{"formula": "Mo(110), with half a layer of O in threefold hollows (2×1)", "case": "surface Mo atom (bonded to 2 O and 10 Mo, and to O of the adsorbate; 1.1 Å below the adsorbate-free surface's top heavy atom) beside intact adsorbed CoCp(CO)2, coverage 0.89 per nm²", "xc": "r2SCAN on r2SCAN+rVV10 geometries", "Q_Bader of Mo (ground state) [e]": 0.78, "Bader charge on core-ionised Mo, counting the hole's positive charge [e]": 0.32}